Computed values

[HSE06+BSE] sodium iodate (NaIO₃) in P6₃, No. 173: binding energy of the lowest direct exciton = 2.081 eV, energy of the lowest bright exciton = 3.620 eV, refractive index at 589 nm with excitons = 1.864 [experiment: NaIO3 (orthorhombic, Pnma): refractive index = 1.58 (at 589 nm, least principal value)]